the In0.8125Al0.1875As0.1875Sb0.8125–In0.5625Al0.4375Sb heterointerface, strained to InAs0.125Sb0.875 (001) was studied in HSE06+SOC, where its electron barrier from the first layer into the second equals 0.488 eV, its hole barrier from the first layer into the second equals 0.00490 eV, its calculated first layer's gap equals 0.211 eV and its calculated second layer's gap equals 0.704 eV.
β-AlGaO3/β-Al1.25Ga0.75O3 on β-Al1.25Ga0.75O3(010) was studied in a dielectric-dependent hybrid+SOC, where its electron barrier from the first layer into the second equals 0.213 eV, its calculated first layer's gap equals 6.45 eV and its calculated second layer's gap equals 6.74 eV.
Within HSE06+SOC, the aluminum phosphide–Al0.9375Ga0.0625As0.375P0.625 heterointerface, strained to Al0.9375Ga0.0625As0.375P0.625 (001) is found to have an electron barrier from the first layer into the second of 0.204 eV, a hole barrier from the first layer into the second of -0.227 eV, a calculated first layer's gap of 2.11 eV and a calculated second layer's gap of 2.08 eV.
β-In0.25Ga1.75O3/β-Al0.75In0.5Ga0.75O3 on β-Ga2O3(010) was studied in a dielectric-dependent hybrid+SOC, where its electron barrier from the first layer into the second equals 0.190 eV, its calculated first layer's gap equals 4.85 eV and its calculated second layer's gap equals 4.96 eV.
Within HSE06+SOC, the InAs0.9375Sb0.0625–In0.5Ga0.5As0.4375Sb0.5625 heterointerface, strained to GaSb (001) is found to have an electron barrier from the first layer into the second of 0.412 eV, a hole barrier from the first layer into the second of -0.315 eV, a calculated first layer's gap of 0.208 eV and a calculated second layer's gap of 0.305 eV.
the germanium–Si0.0625Ge0.9375 heterointerface, strained to Si0.5Ge0.5 (110) was studied in HSE06+SOC, where its electron barrier from the first layer into the second equals 0.0215 eV, its hole barrier from the first layer into the second equals 0.0656 eV, its calculated first layer's gap equals 0.548 eV and its calculated second layer's gap equals 0.635 eV.
Zn0.375Cd0.625Se/Zn0.6875Cd0.1875Mg0.125Se on InP(001) was studied in HSE06+SOC, where its electron barrier from the first layer into the second equals 0.403 eV, its hole barrier from the first layer into the second equals 0.0502 eV, its calculated first layer's gap equals 1.62 eV and its calculated second layer's gap equals 2.07 eV.
the Cd0.5625Mg0.4375Te–Hg0.4375Cd0.5625Te heterointerface, strained to CdTe (001) was studied in HSE06+SOC, where its electron barrier from the first layer into the second equals -0.927 eV, its hole barrier from the first layer into the second equals -0.497 eV, its calculated first layer's gap equals 1.94 eV and its calculated second layer's gap equals 0.516 eV.